Computed values

CuBS2(101) on top of Rb2PtS2(001); r2SCAN+rVV10; work of separation per unit area 0.364 J m⁻²; shortest distance across the interface 3.31 Å; dipole-induced potential shift at the interface 2.18 eV
Pd(111) on W2C(101) (ζ-Fe2N structure); r2SCAN+rVV10; interface separation energy 4.16 J m⁻²; Wad (capped at 2γ_metal) 3.78 J m⁻²; equilibrium contact angle 0 degrees; interface spacing 1.91 Å
HfS2(0001) on top of CuScO2(10-10); r2SCAN+rVV10; work of separation per unit area 0.344 J m⁻²; shortest distance across the interface 2.94 Å; dipole-induced potential shift at the interface 0.184 eV
Cmcm LaRh(010) on Fm-3m TiN(100); r2SCAN+rVV10; work of separation per unit area 1.08 J m⁻²; shortest distance across the interface 2.68 Å; work function difference (LaRh minus TiN) 0.0211 eV
Mo2GaC(0001) on top of tetragonal ZrO2(001); r2SCAN+rVV10 (remark: this method failed a lab check: work of separation); work of separation per unit area 2.33 J m⁻²
MoP(10-10) on top of CdSnP2(110); r2SCAN+rVV10 (remark: this method failed a lab check: work of separation); work of separation per unit area 1.09 J m⁻²
Th(111) on top of ThNi2(0001); r2SCAN+rVV10; work of separation per unit area 4.04 J m⁻²; shortest distance across the interface 2.68 Å; work function difference (Th minus ThNi2) -0.925 eV
Sn2S3(001) on top of GeSb2Te4(0001); r2SCAN+rVV10; work of separation per unit area 0.248 J m⁻²; shortest distance across the interface 3.55 Å; dipole-induced potential shift at the interface 0.199 eV